Calculations on monoclinic ordered AgAlTe0.5S1.5 in C2 with the study of doping limits (r²SCAN, against HSE06's band edges) yield an n-type Fermi-level pinning position below the conduction band edge of 0.96 eV, a p-type pinning level E_pin − E_VBM of 0.29 eV and a higher of the two doping limits, each measured into the gap from its band edge of 0.96 eV.